Computed values

crystal & system & theory & remark & result \\
\hline
bare C54-TiSi2(001) & C atom (in C2H6Al; bonded to 3 H and Al) of reacted AlHMe2 (split into C2H6Al (on Si and Ti) and H (on Si and Ti)), coverage 0.64 per nm² & r2SCAN ΔSCF on r2SCAN+rVV10 geometries & its lab check passed, but had no case like this; the thin slab distorts; the surface is metastable, as it has a lower form; other products may be lower & C 1s core-level binding energy relative to EF (calibrated against one experimental peak) 284.15 eV \\
Ru(0001) surface with a 1/4 ML p(2×2) oxygen adlayer in hcp hollow sites & C atom (bonded to 3 H and C; 5.1 Å above the adsorbate-free surface's top heavy atom; one of 3 alike) of intact adsorbed Mo(NtBu)2(NMe2)2, adsorbed at an areal density of 0.57/nm² & PBEsol ΔSCF on r2SCAN+rVV10 geometries & its lab check passed, but had no case like this; the hole is probably overscreened in this small cell; a charge-transfer final state, so the main line may lie higher & C 1s core-level binding energy relative to EF (calibrated against one experimental peak) 285.30 eV \\
bare, unpassivated NiSi(010) (space group No. 62, Pnma setting, b shortest) & C atom (in C6H7; bonded to H and 2 C, and to Si of the surface) of reacted Pt(MeCp)Me3 (split into C2H6Pt (on Ni and Si), C6H7 (on Ni and Si) and CH3 (on Si)), adsorbed at an areal density of 0.89/nm² & RPBE ΔSCF on r2SCAN+rVV10 geometries & its lab check passed, but had no case like this; the thin slab distorts; the surface is metastable, as it has a lower form; other products may be lower & C 1s core-level binding energy relative to EF (calibrated against one experimental peak) 284.25 eV \\
Pt(111), with a quarter layer of O in fcc hollows (2×2) & C atom (in C5H4N; bonded to H and 2 C; 3.7 Å above the adsorbate-free surface's top heavy atom) of reacted pyridine (split into C5H4N (on O and Pt) and H (on Pt)), coverage 0.94 per nm² & RPBE ΔSCF on r2SCAN+rVV10 geometries & its lab check passed, but had no case like this; other products may be lower & C 1s core-level binding energy relative to EF (calibrated against one experimental peak) 284.28 eV \\
H-terminated Si(100)-(2×1) (one H per dimer atom) & C atom (in a molecule with no bond to the surface; bonded to 3 H and N; one of 10 alike) of intact adsorbed Ta(NMe2)5, adsorbed at an areal density of 0.85/nm² & HSE06 ΔSCF on r2SCAN+rVV10 geometries & its lab check passed, but had no case like this & C 1s core-level binding energy (CLBE, from the surface's pre-adsorption vacuum level, aligned to one measured peak) 289.73 eV \\
surface-hydroxylated m-ZrO2(-111) (4.5 OH_br/nm²) & C atom (bonded to 3 H and N; C-N 1.45 Å) of intact adsorbed Zr(NMe2)4, adsorbed at an areal density of 0.75/nm² & r2SCAN ΔSCF on r2SCAN+rVV10 geometries & its lab check passed, but had no case like this; a bond of the surface opens & C 1s core-level binding energy (CLBE, from the surface's pre-adsorption vacuum level, aligned to one measured peak) 290.55 eV \\
bare W(110) & C atom (bonded to 2 H and 2 C; C-C 1.51 to 1.52 Å) of intact adsorbed BuSH, coverage 0.88 per nm² & r2SCAN ΔSCF on r2SCAN+rVV10 geometries & its lab check passed, but had no case like this; at best metastable, as a reacted form is lower & C 1s core-level binding energy relative to EF (calibrated against one experimental peak) 284.91 eV \\
bare GaN(10-10) surface & C atom (in C8H13Pt; bonded to H and 2 C; one of 2 alike) of reacted Pt(MeCp)Me3 (split into C8H13Pt (on Ga and N) and CH3 (on Ga)), adsorbed at an areal density of 1.01/nm² & PBEsol ΔSCF on r2SCAN+rVV10 geometries & its lab check passed, but had no case like this; other products may be lower & C 1s core-level binding energy (CLBE, from the surface's pre-adsorption vacuum level, aligned to one measured peak) 289.81 eV \\
clean Mo(110) & C atom (bonded to H, 2 C and Mg, and to Mo of the surface; one of 2 alike) of intact adsorbed MgCp2, adsorbed at an areal density of 0.89/nm² & RPBE ΔSCF on r2SCAN+rVV10 geometries & its lab check passed, but had no case like this; partly dissociated, with a bond stretched by over 18% & C 1s core-level binding energy relative to EF (calibrated against one experimental peak) 284.29 eV \\
α-cristobalite-type SiO2(101) with a surface fluorine concentration of 4.9 × 10¹⁸ atoms m⁻² & C atom (bonded to 3 H and Al; one of 2 alike) of intact adsorbed AlMe2(OiPr), adsorbed at an areal density of 0.61/nm² & PBEsol ΔSCF on r2SCAN+rVV10 geometries & its lab check passed, but had no case like this & C 1s core-level binding energy (CLBE, from the surface's pre-adsorption vacuum level, aligned to one measured peak) 289.61 eV \\
bare 4H-SiC(11-20) & surface C atom (bonded to H and 3 Si; level with the adsorbate-free surface's top heavy atom) beside reacted MeOH (split into CH3O (on Si) and H (on C)), coverage 0.93 per nm² & HSE06 ΔSCF on r2SCAN+rVV10 geometries & other products may be lower & C 1s core-level binding energy (CLBE, from the surface's pre-adsorption vacuum level, aligned to one measured peak) 288.90 eV; XPS chemical shift of C 1s from the substrate component 1.01 eV \\
hydroxylated α-Al2O3(1-102), with 4.1 terminal OH and 4.1 bridging OH per nm² & C atom (in C2H6Al; bonded to 3 H and Al, and to Al of the surface) of reacted AlMe3 (split into C2H6Al (on Al and O) and CH3 (on Al)), coverage 0.82 per nm² & r2SCAN ΔSCF on r2SCAN+rVV10 geometries & its lab check passed, but had no case like this; other products may be lower & C 1s core-level binding energy (CLBE, from the surface's pre-adsorption vacuum level, aligned to one measured peak) 288.79 eV \\
bare Ge(100), with buckled dimers (p(2×2)) & C atom (in C6H18HfN3; bonded to 3 H and N; C-N 1.46 Å; one of 4 alike) of the adsorbed product of the step Hf(NMe2)3* → Hf(NMe2)2* + NMe2* (earlier: Hf(NMe2)4 dissociates at its bond to NMe2), coverage 0.78 per nm² & r2SCAN ΔSCF on r2SCAN+rVV10 geometries & its lab check passed, but had no case like this; the product may have lower forms & C 1s core-level binding energy (CLBE, from the surface's pre-adsorption vacuum level, aligned to one measured peak) 291.33 eV \\
bixbyite (Ia-3) Y2O3 with a hydroxylated (111) face carrying bridging OH at an areal density of 3.1 nm⁻² & C atom (in C2H5Zn; bonded to 3 H and C) of the adsorbed product of the step O-H* + ZnEt2 → O-ZnEt* + C2H6, adsorbed at an areal density of 0.52/nm² & r2SCAN ΔSCF on r2SCAN+rVV10 geometries & its lab check passed, but had no case like this; the product may have lower forms & C 1s core-level binding energy (CLBE, from the surface's pre-adsorption vacuum level, aligned to one measured peak) 288.93 eV \\
bare β-Si3N4(10-10) & C atom (in a molecule with no bond to the surface; bonded to 3 H and Ga; C-Ga 1.92 Å) of intact adsorbed GaMe3, coverage 0.76 per nm² & r2SCAN ΔSCF on r2SCAN+rVV10 geometries & its lab check passed, but had no case like this; partly dissociated, with a bond stretched by over 18%; at best metastable, as a reacted form is lower; less sure, as electrons probably drifted into a level that the hole pulls down; a charge-transfer final state, so the main line may lie higher & C 1s core-level binding energy (CLBE, from the surface's pre-adsorption vacuum level, aligned to one measured peak) 291.72 eV \\
clean Ir(111) & C atom (in C11H10Co2O5; bonded to 2 C and 2 Co) of the adsorbed product of the step CCTBA → CO* + C11H10Co2O5* (CCTBA dissociates at its Co-C bond), adsorbed at an areal density of 0.98/nm² & r2SCAN ΔSCF on r2SCAN+rVV10 geometries & its lab check passed, but had no case like this; the product may have lower forms & C 1s core-level binding energy relative to EF (calibrated against one experimental peak) 283.49 eV \\
fluorinated wurtzite ZnO(10-10) (F coverage 11.9 nm⁻²) & C atom (in C5HF6O2; bonded to 3 F and C; one of 2 alike) of reacted hexafluoroacetylacetone (enol) (split into C5HF6O2 (on Zn) and H (on O)), adsorbed at an areal density of 0.75/nm² & HSE06 ΔSCF on r2SCAN+rVV10 geometries & its lab check passed, but had no case like this; the surface is metastable, as it has a lower form; other products may be lower & C 1s core-level binding energy (CLBE, from the surface's pre-adsorption vacuum level, aligned to one measured peak) 298.75 eV \\
clean Ta(110) & C atom (bonded to 3 H and Si; one of 2 alike) of intact adsorbed SiMe2(NMe2)2, adsorbed at an areal density of 0.81/nm² & r2SCAN ΔSCF on r2SCAN+rVV10 geometries & its lab check passed, but had no case like this; at best metastable, as a reacted form is lower & C 1s core-level binding energy relative to EF (calibrated against one experimental peak) 284.66 eV \\
bare RuAl(110) surface & C atom (bonded to 3 C and Ru; C-C 1.43 to 1.52 Å, C-Ru 2.23 Å) of intact adsorbed (2,4-dimethylpentadienyl)(ethylcyclopentadienyl)ruthenium, adsorbed at an areal density of 1.00/nm² & RPBE ΔSCF on r2SCAN+rVV10 geometries & its lab check passed, but had no case like this; partly dissociated, with a bond stretched by over 18% & C 1s core-level binding energy relative to EF (calibrated against one experimental peak) 284.28 eV \\
bare Si0.5Ge0.5(100) slab with surface dimers buckled in a p(2 × 2) pattern & C atom (in CH3; bonded to 3 H, and to Ge of the surface) of reacted InMe3 (split into CH3In (on Ge and Si), CH3 (on Ge) and CH3 (on Si)), adsorbed at an areal density of 0.82/nm² & HSE06 ΔSCF on r2SCAN+rVV10 geometries & its lab check passed, but had no case like this; one random arrangement of the alloy; other products may be lower & C 1s core-level binding energy (CLBE, from the surface's pre-adsorption vacuum level, aligned to one measured peak) 289.02 eV \\
OH-terminated anatase TiO2(001) (4.7 terminal OH nm⁻²) & C atom (in C3H8O2Ti; bonded to H, O and 2 C) of the adsorbed product of the step (O)2Ti(OiPr)2* + H2O → (O)2Ti(OH)(OiPr)* + iPrOH (earlier: Ti(OiPr)4 binds at O-H and loses OiPr as iPrOH, then the grafted group loses OiPr as iPrOH to another O-H), adsorbed at an areal density of 0.78/nm² & PBEsol ΔSCF on r2SCAN+rVV10 geometries & its lab check passed, but had no case like this; the real surface's full reconstruction is left out; the product may have lower forms & C 1s core-level binding energy (CLBE, from the surface's pre-adsorption vacuum level, aligned to one measured peak) 291.61 eV \\
fluorinated monoclinic HfO2(001), with 7.6 bridging F per nm² & C atom (bonded to H and 2 C; one of 3 alike) of intact adsorbed pyridine, coverage 0.95 per nm² & HSE06 ΔSCF on r2SCAN+rVV10 geometries & its lab check passed, but had no case like this; one of several forms of this termination; the surface is metastable, as it has a lower form & C 1s core-level binding energy (CLBE, from the surface's pre-adsorption vacuum level, aligned to one measured peak) 291.23 eV \\
hydroxyl-covered hexagonal La2O3(0001) bearing 10.0 OH groups per square nanometer & C atom (in C6H17N2OZr; bonded to 3 H and N; one of 2 alike) of the adsorbed product of the step O-Zr(NEtMe)3* + H2O → O-Zr(NEtMe)2(OH)* + HNEtMe (earlier: Zr(NEtMe)4 binds at O-H and loses NEtMe as HNEtMe), adsorbed at an areal density of 0.83/nm² & HSE06 ΔSCF on r2SCAN+rVV10 geometries & its lab check passed, but had no case like this; one of several forms of this termination; the surface is metastable, as it has a lower form; the product may have lower forms; a little less sure, as it converged slowly & C 1s core-level binding energy (CLBE, from the surface's pre-adsorption vacuum level, aligned to one measured peak) 289.28 eV \\
clean Co(0001) & C atom (bonded to 3 H and Ga; one of 2 alike) of intact adsorbed GaMe3, adsorbed at an areal density of 1.19/nm² & PBEsol ΔSCF on r2SCAN+rVV10 geometries & its lab check passed, but had no case like this; at best metastable, as a reacted form is lower & C 1s core-level binding energy relative to EF (calibrated against one experimental peak) 282.92 eV \\
OH-terminated amorphous Ta2O5 (4.7 OH nm⁻²) & C atom (in C9H24N3Zr; bonded to 2 H, N and C; one of 3 alike) of the adsorbed product of the step O-H* + Zr(NEtMe)4 → O-Zr(NEtMe)3* + HNEtMe, adsorbed at an areal density of 0.79/nm² & PBEsol ΔSCF on r2SCAN+rVV10 geometries & its lab check passed, but had no case like this; one small patch, and a learned potential made the glass; the surface is metastable, as it has a lower form; the product may have lower forms & C 1s core-level binding energy (CLBE, from the surface's pre-adsorption vacuum level, aligned to one measured peak) 290.05 eV \\
amorphous Al2O3 on amorphous In3GaZn2O8 & added C atom (bonded to 2 O at 1.25 to 1.30 Å and 1 In at 2.17 Å; 0.4 Å into the amorphous Al2O3 from the interface) at C on O's site with added H (charge +5; 0.7 Å into the amorphous In3GaZn2O8 from the interface) in a stack & HSE06 ΔSCF & atoms' shifts narrowly missed their lab check; one small model of the interface; includes a wider rearrangement of the stack; an unsure alignment; atoms move off their sites & core-level C 1s binding energy (on a scale that puts the mean O 1s line of the amorphous Al2O3 at 531 eV, calibrated to one measured line of each element) 288.54 eV \\
amorphous Si2N2O with 1.7 NH2, 3.4 OH and 3.4 NH per nm² & C atom (in CF2; bonded to 2 F, and to N and Si of the surface) of reacted CF2 (inserted into a surface Si-N bond), coverage 0.85 per nm² & PBEsol ΔSCF on r2SCAN+rVV10 geometries & its lab check passed, but had no case like this; one small patch, and a learned potential made the glass; the surface is metastable, as it has a lower form; other products may be lower & C 1s core-level binding energy (CLBE, from the surface's pre-adsorption vacuum level, aligned to one measured peak) 293.85 eV \\